Computed values

When an In atom (neighbours O at 2.08, 2.12, 2.18, 2.19 and 2.24 Å; nearest metal Zn at 3.24 Å; 4.14 Å from the defect) at an O vacancy (charge +1; the missing O was bonded to 2 In, 1 Ga and 1 Zn; nearest metals In at 1.8 Å, In at 2.1 Å, Ga at 2.1 Å, Zn at 2.7 Å and In at 3.1 Å) in amorphous-phase InGaZnO4 is calculated with r²SCAN (remark: not checked against measurements; a learned potential made the glass; this method's Ga and In couplings were 30 to 70% too small in two measured radicals; the isotropic part lacks core polarization), the isotropic ¹¹⁵In hyperfine coupling is 90.9 MHz, the principal ¹¹⁵In hyperfine value (smallest in size) is 90.0 MHz, the principal ¹¹⁵In hyperfine value (middle in size) is 90.3 MHz and the principal ¹¹⁵In hyperfine value (largest in size) is 92.4 MHz.